Simulation summary

clean (110) surface of tungsten, reaction SiMe(NMe2)3 → SiMe(NMe2)2* + NMe2* (SiMe(NMe2)3 = tris(dimethylamino)(methyl)silane), 1.13 nm² cell, gas at 10 Pa by transition-state theory on r2SCAN+rVV10 (remark: this method missed its lab check on sticking probabilities) -> log10(net TOF / s⁻¹) at 150 °C, without competing reactions 4.3, log10(net TOF / s⁻¹) at 250 °C, without competing reactions 4.2, log10(net TOF / s⁻¹) at 350 °C, without competing reactions 4.2, log10(net TOF / s⁻¹) at 450 °C, without competing reactions 4.2
a-SiO2 (4.1 OH/nm²), reaction O-H* + RuO4 → O-RuO3(OH)* at a full inhibitor layer of acetic acid (bound by AcOH + OH* → C2H3O2* + H2O; 3.4 per nm²), less one molecule per cell,, 1.45 nm² cell, gas at 10 Pa by transition-state theory on HSE06-D3(BJ)//r2SCAN+rVV10 (remark: not checked against measurements; its electronic state is in doubt; one patch of a glass that a learned potential made; the product can fall back, so it assumes a further step that takes 1 s; the slab has a lower form; with estimated vibrations) -> log10(net TOF / s⁻¹) at 150 °C, without competing reactions -20.9, log10(net TOF / s⁻¹) at 250 °C, without competing reactions -19.2, log10(net TOF / s⁻¹) at 350 °C, without competing reactions -18.1
clean TiN(100), reaction InMe3 → InMe2* + Me* (InMe3 = trimethylindium), 1.16 nm² cell, gas at 10 Pa by transition-state theory on rev-vdW-DF2//r2SCAN+rVV10 (remark: this method missed its lab check on sticking probabilities; a structure isn't fully relaxed; the product can fall back, so it assumes a further step that takes 1 s) -> log10(net TOF / s⁻¹) at 150 °C, without competing reactions -5.0, log10(net TOF / s⁻¹) at 250 °C, without competing reactions -6.8, log10(net TOF / s⁻¹) at 350 °C, without competing reactions -8.0, log10(net TOF / s⁻¹) at 450 °C, without competing reactions -8.8
NH2/NH-terminated amorphous Si3N4 (4.3 NH2/nm², 4.3 NH/nm²), reaction [CHO2]* + Ru(tmm)(CO)3 → [CHO2]Ru(tmm)(CO)2* + CO (Ru(tmm)(CO)3 = tricarbonyl(trimethylenemethane)ruthenium) at a full inhibitor layer of HCOOH (bound by HCOOH + NH2* → CHO2* + NH3; 4.3 per nm²), 1.16 nm² cell, gas at 10 Pa by transition-state theory on HSE06-D3(BJ)//r2SCAN+rVV10 (remark: not checked against measurements; an unconfirmed saddle; its edge-sharing tetrahedra may be unusually reactive; one patch of a glass that a learned potential made; the slab has a lower form; with estimated vibrations) -> log10(net TOF / s⁻¹) at 150 °C, without competing reactions -15.8, log10(net TOF / s⁻¹) at 250 °C, without competing reactions -12.8, log10(net TOF / s⁻¹) at 350 °C, without competing reactions -10.8
a-Al2O3 (7.2 OH/nm²), reaction Mo(CO)6 → Mo(CO)5* + CO at a full inhibitor layer of (dimethylamino)trimethylsilane (bound by SiMe3(NMe2) + H* → SiC3H9* + C2H7N; 2.7 per nm²), less one molecule per cell,, 1.11 nm² cell, gas at 10 Pa by transition-state theory on HSE06-D3(BJ)//r2SCAN+rVV10 (remark: not checked against measurements; one patch of a glass that a learned potential made; the slab has a lower form; with estimated vibrations) -> log10(net TOF / s⁻¹) at 150 °C, without competing reactions -8.4, log10(net TOF / s⁻¹) at 250 °C, without competing reactions -7.0, log10(net TOF / s⁻¹) at 350 °C, without competing reactions -6.1
clean (0001) surface of ruthenium, reaction [C5H14NSi]* + AlMe3 → Me* + [C5H14NSi]AlMe2* (AlMe3 = trimethylaluminium) at a full inhibitor layer of (dimethylamino)trimethylsilane (bound by SiMe3(NMe2) → SiC5H14N* + ½ H2; 1.9 per nm²), 1.57 nm² cell, gas at 10 Pa by transition-state theory on optB88-vdW//r2SCAN+rVV10 (remark: not checked against measurements; an unconfirmed saddle; other bonds change too; with estimated vibrations) -> log10(net TOF / s⁻¹) at 150 °C, without competing reactions -9.2, log10(net TOF / s⁻¹) at 250 °C, without competing reactions -7.7, log10(net TOF / s⁻¹) at 350 °C, without competing reactions -7.2
a-HfO2 (6.7 OH/nm²), reaction Hf(NEtMe)4 → HfC12H32N4(H)* (in which the surface's O-H bond parts, with what it took from the surface in brackets; Hf(NEtMe)4 = tetrakis(ethylmethylamido)hafnium) at a full inhibitor layer of butanethiol (bound by BuSH + OH* → C4H9S* + H2O; 3.3 per nm²), 1.19 nm² cell, gas at 10 Pa by transition-state theory on HSE06-D3(BJ)//r2SCAN+rVV10 (remark: not checked against measurements; from a constrained structure, not a true saddle; one patch of a glass that a learned potential made; the product can fall back, so it assumes a further step that takes 1 s; the top may be a constrained point on the way into the layer; with estimated vibrations) -> log10(net TOF / s⁻¹) at 150 °C, without competing reactions -4.5, log10(net TOF / s⁻¹) at 250 °C, without competing reactions -6.9, log10(net TOF / s⁻¹) at 350 °C, without competing reactions -9.1
hydroxylated m-ZrO2(-111) surface (4.5 bridging OH/nm²), reaction C3H9OSi* + H2O → C3H10OSi + OH* at a full inhibitor layer of (dimethylamino)trimethylsilane (bound by SiMe3(NMe2) + H* → SiC3H9* + C2H7N; 3.0 per nm²), 1.33 nm² cell, gas at 10 Pa by transition-state theory on HSE06-D3(BJ)//r2SCAN+rVV10 (remark: r2SCAN+rVV10 missed its lab check on layers' densities and losses; a higher saddle may lie on the way) -> log10(net TOF / s⁻¹) at 150 °C, without competing reactions -3.7, log10(net TOF / s⁻¹) at 250 °C, without competing reactions -1.9, log10(net TOF / s⁻¹) at 350 °C, without competing reactions -1.3, log10(net TOF / s⁻¹) at 450 °C, without competing reactions -1.1
clean (111) surface of copper, reaction [C2H2N3]* + HfCl4 → Cl* + [C2H2N3]HfCl3* at a full inhibitor layer of 1,2,4-triazole (bound by triazole → C2H2N3* + ½ H2; 5.4 per nm²), 1.48 nm² cell, gas at 10 Pa by transition-state theory on optB88-vdW//r2SCAN+rVV10 (remark: not checked against measurements; from a constrained structure, not a true saddle; the product can fall back, so it assumes a further step that takes 1 s; the top may be a constrained point on the way into the layer; with estimated vibrations) -> log10(net TOF / s⁻¹) at 150 °C, without competing reactions -7.4, log10(net TOF / s⁻¹) at 250 °C, without competing reactions -5.9, log10(net TOF / s⁻¹) at 350 °C, without competing reactions -4.9
a-TiO2 (4.1 OH/nm²), reaction O-H* + MoO2Cl2 → O-MoO2Cl* + HCl at a full inhibitor layer of butylphosphonic acid (bound by BuPO3H2 + OH* → PC4H10O3* + H2O; 3.4 per nm²), less one molecule per cell,, 1.46 nm² cell, gas at 10 Pa by transition-state theory on rev-vdW-DF2//r2SCAN+rVV10 (remark: not checked against measurements; a lower path may exist; an unconfirmed saddle; one patch of a glass that a learned potential made; the reference layer relaxed to a lower form; the separated products may be too high; with estimated vibrations) -> log10(net TOF / s⁻¹) at 250 °C, without competing reactions -7.6, log10(net TOF / s⁻¹) at 400 °C, without competing reactions -5.4, log10(net TOF / s⁻¹) at 550 °C, without competing reactions -4.2
a-Ta2O5 (4.7 OH/nm²), reaction MoCl5 → MoCl4* + Cl* at a full inhibitor layer of butanethiol (bound by BuSH + OH* → C4H9S* + H2O; 3.1 per nm²), 1.27 nm² cell, gas at 10 Pa by transition-state theory on optB88-vdW//r2SCAN+rVV10 (remark: not checked against measurements; an unconfirmed saddle; one patch of a glass that a learned potential made; other bonds change too; the product can fall back, so it assumes a further step that takes 1 s; the slab has a lower form; with estimated vibrations) -> log10(net TOF / s⁻¹) at 250 °C, without competing reactions -9.0, log10(net TOF / s⁻¹) at 400 °C, without competing reactions -9.6, log10(net TOF / s⁻¹) at 550 °C, without competing reactions -10.2
dimerized Si(100)-(2×1) surface saturated with one H atom per dimer atom, reaction PCl3 → PCl2* + Cl* (opening one of the surface's Si-Si bonds), 1.18 nm² cell, gas at 10 Pa by transition-state theory on optB88-vdW//r2SCAN+rVV10 (remark: r2SCAN+rVV10 missed its lab check on sticking probabilities; with estimated vibrations) -> log10(net TOF / s⁻¹) at 150 °C, without competing reactions -14.0, log10(net TOF / s⁻¹) at 250 °C, without competing reactions -11.4, log10(net TOF / s⁻¹) at 350 °C, without competing reactions -9.6, log10(net TOF / s⁻¹) at 450 °C, without competing reactions -8.2
amorphous MoO3, OH coverage 4.1 nm⁻² (native MoOx model), reaction Ru(dmbd)(CO)3 → C9H9O3Ru* + H* (by C-H scission; Ru(dmbd)(CO)3 = tricarbonyl(2,3-dimethylbutadiene)ruthenium), 1.46 nm² cell, gas at 10 Pa by transition-state theory on HSE06-D3(BJ)//r2SCAN+rVV10 (remark: r2SCAN+rVV10 missed its lab check on sticking probabilities; a by-product's leaving isn't counted; an electron probably moves on adsorption; from a constrained structure, not a true saddle; one patch of a glass that a learned potential made; the product can fall back, so it assumes a further step that takes 1 s; with estimated vibrations) -> log10(net TOF / s⁻¹) at 150 °C, without competing reactions -7.0, log10(net TOF / s⁻¹) at 250 °C, without competing reactions -6.1, log10(net TOF / s⁻¹) at 350 °C, without competing reactions -7.2, log10(net TOF / s⁻¹) at 450 °C, without competing reactions -8.2
4H-SiC(0001), with one H on each top Si atom, reaction Mo(CO)6 → Mo(CO)5* + CO, 0.98 nm² cell, gas at 10 Pa by transition-state theory on HSE06-D3(BJ)//r2SCAN+rVV10 (remark: r2SCAN+rVV10 missed its lab check on sticking probabilities; on the hexagonally stacked one of this polytype's two terraces; the saddle may be that of another motion) -> log10(net TOF / s⁻¹) at 150 °C, without competing reactions -11.8, log10(net TOF / s⁻¹) at 250 °C, without competing reactions -9.3, log10(net TOF / s⁻¹) at 350 °C, without competing reactions -7.6, log10(net TOF / s⁻¹) at 450 °C, without competing reactions -6.3
(3 NH2 + 1 NH3) per 4 top Al atoms on AlN(0001), reaction N-H* + Hf(OiPr)4 → N-Hf(OiPr)3* + iPrOH (Hf(OiPr)4 = tetraisopropoxohafnium), 1.00 nm² cell, gas at 10 Pa by transition-state theory on rev-vdW-DF2//r2SCAN+rVV10 (remark: this method missed its lab check on sticking probabilities; a lower path may exist; crowded by its periodic images; the polar slab has an unscreened field) -> log10(net TOF / s⁻¹) at 150 °C, without competing reactions -4.5, log10(net TOF / s⁻¹) at 250 °C, without competing reactions -4.8, log10(net TOF / s⁻¹) at 350 °C, without competing reactions -4.9, log10(net TOF / s⁻¹) at 450 °C, without competing reactions -5.0